crystal & space group & method & result \\
\hline
Rb$_2$AgCu$_2$F$_7$ & I4/mmm, No. 139 & r²SCAN+U & average Bader volume of Rb 24.4 Å³; average Bader volume of Ag 18.8 Å³; average Bader volume of Cu 8.4 Å³; average Bader volume of F 13.3 Å³ \\
AuSiF$_6$ & P$\bar{1}$, No. 2 & r²SCAN & Néel transition temperature 1.9 K; T$_{ord}$ (mean field) 3.5 K; Curie–Weiss temperature -1.4 K; energy width of the spin-wave spectrum 2.4 meV; maximum spin wave speed c$_{max}$ 0.97 km/s; magnon velocity (minimum) 0.24 km/s \\